Calculated properties

According to rev-vdW-DF2, ordered Zn$_{0.5}$Cd$_{0.5}$Te (space group Pmn2$_1$, no. 31) has a volume of 32.4 Å³/atom.